formula  symmetry  case  method  remark  result
sapphire (Al2O3)  -  Sb replacing Al, charge +1, spin 1/2, about C3 symmetry, nucleus: Al with 6 O at 1.84 to 1.98 Å, 3.25 Å from the atom with the most spin, mean of 3 alike  r²SCAN on HSE06 geometries  this charge is never the stable one  ²⁷Al nuclear quadrupole coupling constant (NQCC) 2.46 MHz; atomic spin population (Voronoi partitioning) 0.000 electrons
wurtzite ZnO  P63mc  Sc on Zn's site, charge +1, no free-carrier scattering, 1e20 defects/cm³, 300 K, relaxation-time approximation  r²SCAN + T-matrix and Boltzmann transport  this method missed its lab check on dopants that give free carriers; the defect's scattering is probably a little low  frequency up to which the spectral thermal conductivity integrates to 50% of κ_lat 2.2 THz; mean free path below which phonons carry 50% of the heat 100 nm
H-terminated Si(111) (initially one H per surface Si) with 5.2 H atoms per nm² replaced by Br  -  recoil ejection of Br from the surface, outermost Br atom with 1 Br-Si bond to the surface, recoil along the outward surface normal, 1.15 nm² cell, 0 K  DFT-r2SCAN  Bader's method divides the host's own bonds unreliably  mean partial charge from Bader analysis on the silicon attached to it before momentum transfer 0.55 e
gas-phase dissociative electron attachment e⁻ + Ir(iPr-amd)(CO)2 → Ir(CO)2⁻ + iPr-amd  -  iPr-amd: N,N'-diisopropylacetamidinato  r²SCAN-D4//ωB97X-D3(BJ)  not checked against measurements  0 K thermochemical threshold energy 2.27 eV